First-principles data

Compound  Symmetry  System  Theory  Remark  Formation energy [eV]
Zr5ZnSb3  P6_3/mcm, no. 193  neutral missing Zr atom (v_Zr) (8-fold site), 36 atoms per supercell, pure elements as reference  GGA-PBEsol  -  1.89
Ca2Pt3Sb  R-3m, no. 166  neutral Sb-on-Ca antisite defect (Sb_Ca), 24 atoms per supercell, pure elements as reference  MS1  doubtful: it includes the strain energy of another functional's geometry  1.73
Mg3Au2Zn2  Cmmm, no. 65  neutral interstitial H (H_i), 28 atoms per supercell, pure elements as reference  rev-vdW-DF2  doubtful: it includes the strain energy of another functional's geometry  0.63
Ti3ZnC2  P63/mmc  neutral Zn vacancy, 48-atom cell, from the pure elements  HSE06 hybrid DFT  doubtful: it includes the strain energy of another functional's geometry  2.04
NbWCo6  P-6m2, no. 187  neutral interstitial C (C_i), 24 atoms per supercell, pure elements as reference  r2SCAN meta-GGA  doubtful: it includes the strain energy of another functional's geometry  0.57
ordered CdS0.25Se0.75  C2/m, no. 12  neutral missing Se atom (v_Se) (site 1 of 2), 32 atoms per supercell, pure elements as reference  HSE06 hybrid DFT  doubtful: it includes the strain energy of another functional's geometry  2.20
Pb6Cd2SeTe7  Pm  neutral Pb vacancy (site 1 of 6), 32-atom cell, from the pure elements  HSE06 hybrid DFT  doubtful: it includes the strain energy of another functional's geometry  2.24
YAgHfS4  Imma, no. 74  neutral S-on-Hf antisite defect (S_Hf), 28 atoms per supercell, pure elements as reference  SevenNet-l3i5 (machine-learned potential)  -  7.02
ordered MoS1.5Se0.5  R3m, no. 160  neutral missing Mo atom (v_Mo) (site 4 of 4), 36 atoms per supercell, pure elements as reference  DFT-LDA  doubtful: it includes the strain energy of another functional's geometry  5.90
ordered Ta0.25Nb0.75P  P1, no. 1  neutral missing Nb atom (v_Nb) (site 3 of 4), 32 atoms per supercell, pure elements as reference  N12  doubtful: it includes the strain energy of another functional's geometry  5.75
Ni6BSi2  P31m, no. 157  neutral B-on-Si antisite defect (B_Si), 27 atoms per supercell, pure elements as reference  r2SCAN meta-GGA  -  1.29
Zr2Ge  P31m, no. 157  neutral missing Zr atom (v_Zr) (11-fold site), 27-atom supercell, Ge-rich conditions  PET-OMat-S (machine-learned potential)  -  1.92
Rh  -  neutral Rh self-interstitial (Rh_i), 27 atoms per supercell, pure elements as reference  GGA-PBEsol  -  8.43
ordered Hg0.875Zn0.125Te  Amm2, no. 38  neutral missing Hg atom (v_Hg) (site 4 of 4), 32 atoms per supercell, pure elements as reference  r²SCAN+D3(BJ)-ATM  -  1.44
Sr2Pt4Ga3Sn  P-4m2  neutral Pt vacancy (site 1 of 3), 30-atom cell, from the pure elements  r2SCAN meta-GGA  -  1.28
ZrWMo2S8  P3m1, no. 156  neutral missing S atom (v_S) (site 4 of 8), 36 atoms per supercell, pure elements as reference  rVV10  -  3.27
ordered Cd0.2Zn0.8Te  I-4, no. 82  neutral missing Zn atom (v_Zn), 30 atoms per supercell, pure elements as reference  MACE-MPA-0 (machine-learned potential)  -  1.54
CrZr2TaC4  Cmmm, no. 65  neutral missing C atom (v_C) (next to 1 Cr, 1 Ta and 4 Zr), 32 atoms per supercell, pure elements as reference  r²SCAN+rVV10  doubtful: it includes the strain energy of another functional's geometry  1.01
Ti2MoRu  P4/mmm, no. 123  neutral missing Ti atom (v_Ti), 32 atoms per supercell, pure elements as reference  GGA-PBEsol  -  4.01
PdNiGe  P4/nmm, no. 129  neutral Ge-on-Ni antisite defect (Ge_Ni), 24 atoms per supercell, pure elements as reference  r2SCAN meta-GGA  -  3.13
BaCaZn2Sn2  P-3m1, no. 164  neutral Sn-on-Zn antisite defect (Sn_Zn), 24 atoms per supercell, pure elements as reference  r²SCAN+SOC  -  0.39
RbBi2  Fd-3m  neutral Rb vacancy, 24-atom cell, Bi-rich  GGA-PBEsol  doubtful: the k-mesh, or the interpolation on it, may be too coarse  0.74
CdZn4Se2Te3  Cm, no. 8  neutral missing Se atom (v_Se) (next to 2 Cd and 2 Zn), 30 atoms per supercell, pure elements as reference  DFT-LDA  doubtful: it includes the strain energy of another functional's geometry  3.14
ordered Sb2Se1.5Te1.5  -  neutral missing Te atom (v_Te) (site 1 of 3) in a sheet, 20 atoms per supercell, pure elements as reference  r²SCAN+D4  doubtful: it includes the strain energy of another functional's geometry  1.47
ordered CaMg0.5Zn1.5  P6_3/mmc, no. 194  neutral missing Mg atom (v_Mg), 36 atoms per supercell, pure elements as reference  GGA-PBEsol  -  1.22
ZnIn2TiO6  R3, no. 146  neutral missing In atom (v_In) (site 2 of 2), 40 atoms per supercell, pure elements as reference  r²SCAN+D3(BJ)-ATM  -  8.45
Mg5LaAg4  P4/mmm, no. 123  neutral missing La atom (v_La), 40 atoms per supercell, pure elements as reference  TM  doubtful: it includes the strain energy of another functional's geometry  1.43
NbMo8  I4/mmm  neutral C interstitial, 27-atom cell, Nb-rich  r²SCAN+rVV10  doubtful  1.06
Zn2In3  P6_3/mmc, no. 194  neutral In-on-Zn antisite defect (In_Zn), 30-atom supercell, Zn-rich conditions  r²SCAN+D3(BJ)-ATM+SOC  doubtful: it includes the strain energy of another functional's geometry  -0.01
Sr2TiTaO6  Fm-3m, no. 225  neutral interstitial N (N_i), 30 atoms per supercell, pure elements as reference  BEEF-vdW  doubtful: it includes the strain energy of another functional's geometry  7.64
Rh2AgZn3  Cmmm, no. 65  neutral missing Zn atom (v_Zn) (14-fold site), 24 atoms per supercell, pure elements as reference  DFT-LDA  doubtful: it includes the strain energy of another functional's geometry  2.62
Mo4SSe2Te5  Cm, no. 8  neutral missing Mo atom (v_Mo) (site 3 of 4), 24 atoms per supercell, pure elements as reference  SCAN  doubtful: it includes the strain energy of another functional's geometry  3.49